DFT results

| formula | symmetry | system | theory | result | expt. |
|---|---|---|---|---|---|
| YB₃O₆ | #9 | - | r2SCAN | calculated density 4.44 g/cm^3; crystal binding energy relative to isolated atoms 6.84 eV atom⁻¹ | - |
| Mn6PtGa | P4/mmm | - | r2SCAN | calculated density 8.57 g/cm^3; crystal binding energy relative to isolated atoms 3.76 eV atom⁻¹; density of states at the Fermi energy 0.61 per eV per atom | - |
| NaAg₂F₄ | #139 | - | r2SCAN | calculated density 5.25 g/cm^3; energy relative to the most stable decomposition products 46 meV per atom; crystal binding energy relative to isolated atoms 3.19 eV atom⁻¹; density of states at the Fermi energy 0.34 per eV per atom | - |
| Ba₂ErInSe₃S₂ | #36 | - | PBE | calculated density 5.42 g/cm^3; energy relative to the most stable decomposition products 21 meV per atom | - |
| CrRh | #194 | - | r2SCAN | calculated density 9.41 g/cm^3; energy relative to the most stable decomposition products 87 meV per atom; crystal binding energy relative to isolated atoms 4.53 eV atom⁻¹; density of states at the Fermi energy 0.89 per eV per atom | - |
| PuCm₂O₅ | #166 | - | r2SCAN | calculated density 11.89 g/cm^3; energy relative to the most stable decomposition products 7 meV per atom; crystal binding energy relative to isolated atoms 6.65 eV atom⁻¹ | - |
| PdGa₂S₄ | #14 | - | r2SCAN+rVV10 | calculated density 4.25 g/cm^3; energy relative to the most stable decomposition products 27 meV per atom; crystal binding energy relative to isolated atoms 3.95 eV atom⁻¹ | - |
| InSe | #45 | - | vdW-DF3-opt2 | calculated density 5.67 g/cm^3; energy relative to the most stable decomposition products 72 meV per atom | InSe (phase not stated): density = 5.55 g/cm³ |
| BaBeAs₂ | #11 | - | PBE | calculated density 5.28 g/cm^3; energy relative to the most stable decomposition products -5 meV per atom; crystal binding energy relative to isolated atoms 3.56 eV atom⁻¹; density of states at the Fermi energy 0.01 per eV per atom | - |
| WMn₃B₄ | #8 | - | PBE | calculated density 9.15 g/cm^3; energy relative to the most stable decomposition products 44 meV per atom; crystal binding energy relative to isolated atoms 6.05 eV atom⁻¹; density of states at the Fermi energy 0.49 per eV per atom | - |
| Sr(OH)₂ | #8 | - | r2SCAN+rVV10 | calculated density 3.48 g/cm^3; energy relative to the most stable decomposition products 54 meV per atom; crystal binding energy relative to isolated atoms 4.42 eV atom⁻¹ | - |
| KCoPdF₆ | #10 | - | r2SCAN+U | calculated density 4.01 g/cm^3; energy relative to the most stable decomposition products 68 meV per atom | - |
| FeRe₂O₆ | #136 | - | r2SCAN | calculated density 9.18 g/cm^3; crystal binding energy relative to isolated atoms 5.71 eV atom⁻¹; density of states at the Fermi energy 0.315 per eV per atom | - |
| (SCl₃)(ICl₄) | #8 | - | r2SCAN+D4 | calculated density 2.47 g/cm^3; energy relative to the most stable decomposition products 23 meV per atom | - |
| CuVO₃ | #11 | without spin polarization | r2SCAN | calculated density 4.74 g/cm^3; crystal binding energy relative to isolated atoms 5.30 eV atom⁻¹ | - |
| GdH₃ | #194 | - | r2SCAN | calculated density 6.63 g/cm^3; energy relative to the most stable decomposition products 7 meV per atom; crystal binding energy relative to isolated atoms 3.42 eV atom⁻¹; density of states at the Fermi energy 0.01 per eV per atom | GdH3 (P-3c1): density = 6.57 g/cm³ |
| TlInBr₂ | #166 | - | r2SCAN | calculated density 5.39 g/cm^3; energy relative to the most stable decomposition products 32 meV per atom; crystal binding energy relative to isolated atoms 2.63 eV atom⁻¹ | - |
| BiFeO₄ | #109 | - | r2SCAN+U | calculated density 7.49 g/cm^3; energy relative to the most stable decomposition products 43 meV per atom | - |
| CaSiN₂ | #33 | - | r2SCAN | calculated density 3.22 g/cm^3; energy relative to the most stable decomposition products 7 meV per atom; crystal binding energy relative to isolated atoms 5.51 eV atom⁻¹ | - |
| Lu₂PdN₂ | #129 | - | r2SCAN | calculated density 11.60 g/cm^3; crystal binding energy relative to isolated atoms 6.02 eV atom⁻¹; density of states at the Fermi energy 0.19 per eV per atom | - |
| Ba₂Zn₂Sb₃As | #99 | - | r2SCAN+rVV10 | calculated density 6.18 g/cm^3; crystal binding energy relative to isolated atoms 3.20 eV atom⁻¹; density of states at the Fermi energy 0.094 per eV per atom | - |
| BaP₂N₄ | #44 | - | r2SCAN | calculated density 4.57 g/cm^3; energy relative to the most stable decomposition products 38 meV per atom; crystal binding energy relative to isolated atoms 5.00 eV atom⁻¹ | - |
| Cs₄EuSi₂Te₆ | #162 | - | PBE | calculated density 4.16 g/cm^3; energy relative to the most stable decomposition products 29 meV per atom; crystal binding energy relative to isolated atoms 3.05 eV atom⁻¹ | - |
| Fe₅Al₄ | #139 | - | r2SCAN | calculated density 5.53 g/cm^3; energy relative to the most stable decomposition products 68 meV per atom; crystal binding energy relative to isolated atoms 4.36 eV atom⁻¹; density of states at the Fermi energy 0.49 per eV per atom | - |